First-principles data

r2SCAN gives Sc5Co4Au [P4/mmm] a C11 of 185 GPa, a C12 of 53.7 GPa, a C13 of 67.2 GPa, a C33 of 184 GPa, a C44 of 57.9 GPa and a C66 of 58.8 GPa.
r2SCAN gives Sc4Sn2C [I4/mmm] a C11 of 190 GPa, a C12 of 33.4 GPa, a C13 of 33.5 GPa, a C33 of 178 GPa, a C44 of 31.3 GPa and a C66 of 66.3 GPa.
r2SCAN predicts that alpha-BiSeO3Cl has a C11 of 22.8 GPa, a C12 of 11.8 GPa, a C13 of 20.0 GPa, a C22 of 67.8 GPa, a C23 of 17.1 GPa and a C33 of 49.6 GPa.
r2SCAN predicts that Al8Pd2Ir [C2/m] has a C11 of 228 GPa, a C12 of 71.4 GPa, a C13 of 85.6 GPa, a C22 of 216 GPa, a C23 of 115 GPa and a C33 of 178 GPa.
r2SCAN+rVV10 predicts that ZnRbO [Immm] has a C44 of 5.3 GPa, a C55 of 4.4 GPa and a C66 of 5.8 GPa.
r2SCAN gives In2ZnCa3 [Cmmm] a C11 of 78.5 GPa, a C12 of 3.7 GPa, a C13 of 29.9 GPa, a C22 of 79.7 GPa, a C23 of 29.1 GPa and a C33 of 52.0 GPa.
r2SCAN gives CaAl2SiO6 [C2] a C11 of 264 GPa, a C12 of 96.4 GPa, a C13 of 89.9 GPa, a C22 of 262 GPa, a C23 of 92.1 GPa and a C33 of 290 GPa.
r2SCAN+U predicts that CrOF [P21/c] has a C44 of 122 GPa, a C55 of 73.2 GPa, a C66 of 90.0 GPa, a C15 of 4.9 GPa, a C25 of 2.2 GPa and a C35 of -7.8 GPa.
r2SCAN gives CaSn(PO4)2 [C2/c] a C44 of 62.8 GPa, a C55 of 41.3 GPa, a C66 of 51.1 GPa, a C15 of 11.9 GPa, a C25 of 15.2 GPa and a C35 of 3.5 GPa.
r2SCAN+U gives CoMg30CaO32 [P4/mmm] a C11 of 303 GPa, a C12 of 95.0 GPa, a C13 of 95.7 GPa, a C33 of 306 GPa, a C44 of 148 GPa and a C66 of 147 GPa.
r2SCAN predicts that AlAuNbTi [Pmmm] has a C11 of 179 GPa, a C12 of 118 GPa, a C13 of 149 GPa, a C22 of 188 GPa, a C23 of 153 GPa and a C33 of 198 GPa.
r2SCAN predicts that Ti8C3N4 [C2/m] has a C11 of 511 GPa, a C12 of 129 GPa, a C13 of 129 GPa, a C22 of 505 GPa, a C23 of 129 GPa and a C33 of 511 GPa.
r2SCAN predicts that GaAuMgSc [F-43m] has a C11 of 111 GPa, a C12 of 79.6 GPa and a C44 of 59.9 GPa.
r2SCAN gives AuAgPd [C2] a C44 of 32.6 GPa, a C55 of 35.9 GPa, a C66 of 48.6 GPa, a C15 of 16.6 GPa, a C25 of -17.0 GPa and a C35 of 3.3 GPa.
r2SCAN predicts that La3Pd4As4 [Immm] has a C44 of 54.6 GPa, a C55 of 38.1 GPa and a C66 of 40.2 GPa.
r2SCAN gives Zn(OH)2 [P212121] a C44 of 16.5 GPa, a C55 of 26.3 GPa and a C66 of 14.6 GPa.
r2SCAN+rVV10 predicts that SnCsSe3 [P-1] has a C11 of 63.5 GPa, a C12 of 8.6 GPa, a C13 of 25.7 GPa, a C22 of 15.8 GPa, a C23 of 11.9 GPa and a C33 of 38.8 GPa.
r2SCAN predicts that Al3LaGe [I4mm] has a C11 of 110 GPa, a C12 of 53.3 GPa, a C13 of 56.2 GPa, a C33 of 124 GPa, a C44 of 21.4 GPa and a C66 of 46.4 GPa.
r2SCAN gives Rh5SrP2 [Immm] a C11 of 239 GPa, a C12 of 121 GPa, a C13 of 122 GPa, a C22 of 321 GPa, a C23 of 129 GPa and a C33 of 211 GPa.
r2SCAN gives SnCdF6 [R-3] a C11 of 32.7 GPa, a C12 of -3.3 GPa, a C13 of 18.9 GPa, a C33 of 54.4 GPa, a C44 of 31.8 GPa and a C14 of -14.9 GPa.
r2SCAN gives Ga8Pt2Co3 [Cmmm] a C11 of 224 GPa, a C12 of 110 GPa, a C13 of 81.2 GPa, a C22 of 192 GPa, a C23 of 116 GPa and a C33 of 240 GPa.
r2SCAN predicts that Cu3Ag3P2S8 [P1] has a C45 of -0.9 GPa, a C46 of -1.4 GPa and a C56 of 0.0 GPa.
r2SCAN gives TiPd2Zn3 [P4mm] (remark: elastically unstable) a C11 of 145 GPa, a C12 of 147 GPa, a C13 of 122 GPa, a C33 of 177 GPa, a C44 of 68.0 GPa and a C66 of 97.5 GPa.
r2SCAN predicts that Cu3Y7 [P63mc] has a C11 of 86.5 GPa, a C12 of 38.9 GPa, a C13 of 35.9 GPa, a C33 of 81.9 GPa and a C44 of 13.0 GPa.